First-principles data

Task: estimate the PBE result for the (11-20) surface of Zn2SSe (space group R3m) (5.8 Å film).
Answer: ionization potential 5.8 eV

Task: estimate the HSE06@PBE result for Na5InSe2S2 (space group P21).
Answer: calculated band gap 2.6 eV

Task: estimate the PBEsol result for Si2CGe (space group P3m1, No. 156).
Answer: lattice constant a 3.484 Å and lattice constant c 11.80 Å

Q: What does optB86b-vdW give for the (11-20) surface of Cd2SSe (space group P3m1) (8.4 Å film)?
A: The ionization potential is 6.1 eV.

Task: estimate the PBEsol result for the (010) surface of Ti4CN3 (space group C2/m) (6.0 Å film) (remark: doubtful).
Answer: density of states within about 0.2 eV of the Fermi level 0.516 states/eV per atom

Q: What does PBEsol+D3(BJ) give for the orthorhombic barium bromide(001) surface (space group Pnma, No. 62) (d_slab = 14.8 Å) (remark: doubtful: it includes the strain energy of another functional's geometry)?
A: The surface energy is 0.4 J/m2.

Q: What does LDA give for the PbSi7(11-20) surface (space group R3m, No. 160) (d_slab = 9.9 Å)?
A: The density of states within about 0.2 eV of the Fermi level is 0.273 states/eV per atom.

Q: What does PBEsol give for a neutral cadmium antisite on the tellurium site in CdPbTe2 (space group R-3m, No. 166) (calculated in a cell of 28 atoms) (remark: doubtful: the moment doesn't fit the electron count, so bands are partly filled on this k-mesh)?
A: The net spin moment of the cell is 0.603 μB and the largest spin moment on one atom is 0.025 μB.

Q: What does PBE give for substitutional indium on the silver site (3-fold site) in Pb2Ag5O6 (space group P-31m, No. 162) (1 in every 10 substituted) (remark: doubtful: it includes the strain energy of another functional's geometry)?
A: The substitution energy is -1.4 eV.

Task: estimate the r2SCAN result for the orthorhombic dicalcium stannide(001) surface (d_slab = 4.8 Å).
Answer: work function 2.4 eV

Task: estimate the rev-vdW-DF2 result for a neutral bismuth antisite on the antimony site (next to 1 Se and 5 Te) in Bi2Sb2SeTe5 (space group P1, No. 1) (calculated in a cell of 30 atoms).
Answer: calculated widest gap near the Fermi level 0.241 eV and calculated gap between filled and empty levels 0.241 eV

Q: What does rev-vdW-DF2 give for a 2D sheet of rhombohedral chromium(III) chloride (thickness of 2 layers)?
A: The hole mass (harmonic mean over directions) is 2.789 m_e and the largest spin moment on one atom is 2.843 μB.

Q: What does rev-vdW-DF2 give for ZrSSe (space group P3m1)?
A: The calculated smallest direct gap is 1.223 eV.

Task: estimate the PBEsol result for the ordered Sn0.5Ge0.5Te(11-20) surface (space group C2/m, No. 12) (d_slab = 4.3 Å).
Answer: surface energy 0.3 J/m2

Q: What does PET-MAD-S 1.6 (machine-learned potential) give for a neutral missing tantalum atom in ordered Ta0.5Nb0.5N (space group Pmm2, No. 25) (32-atom cell, chemical potentials of the pure elements)?
A: The formation energy is 2.4 eV.

Q: What does LDA give for Li9P2N (space group R-3m) (remark: doubtful: it includes the strain energy of another functional's geometry)?
A: The formation energy is -0.6 eV/atom.

Q: What does PBE give for HfTiV2Si8 (space group Cm)?
A: The formation energy is -0.4 eV/atom.

Q: What does LAK give for substitutional sulfur on the nitrogen site (next to 6 Zr) in ordered Hf0.25Zr0.75N (space group Pm-3m, No. 221) (1 in every 32 substituted)?
A: The density of states within about 0.4 eV of the Fermi level is 0.301 states/eV per atom.

Task: estimate the WC result for the (110) facet of K2Se3 (potassium triselenide) (space group Cmc21, No. 36) (d_slab = 12.0 Å).
Answer: ionization potential 4.2 eV

Task: estimate the PBEsol result for NbTaC (space group P3m1, No. 156) (remark: doubtful).
Answer: mean Fermi velocity 3.236 10⁵ m/s

Q: What does PBEsol give for a neutral missing oxygen atom (site 1 of 4) in Zr2HfBa3O9 (space group P2/m, No. 10) (calculated in a cell of 30 atoms)?
A: The calculated widest gap near the Fermi level is 2.538 eV and the calculated gap between filled and empty levels is 0.000 eV.

Q: What does r2SCAN give for a 2D sheet of InSe (indium monoselenide)?
A: The electron affinity is 3.6 eV.

Task: estimate the r2SCAN result for MgSnO3 (magnesium metastannate) (space group R32, No. 155).
Answer: calculated band gap 3.1 eV
As measured, MgSnO3 (phase not stated) has an optical gap of 3.38 eV (film, direct allowed, spray-deposited from 1:1 Mg:Sn solution, annealed at 500 C, Tauc plot).

Task: estimate the PBE result for NbTaNa2O6 (space group R3, No. 146).
Answer: calculated widest gap near the Fermi level 4.361 eV and calculated gap between filled and empty levels 4.361 eV